compound; space group; system; functional; direction-averaged hole mass mh (harmonic mean) [m_e]; strain-induced change in total energy [meV atom⁻¹]; tangential stress [GPa]
TaNbV2O10; Pm; +1.12% shear strain between [010] and [100]; PW91; 2.488; 0.214; 0.462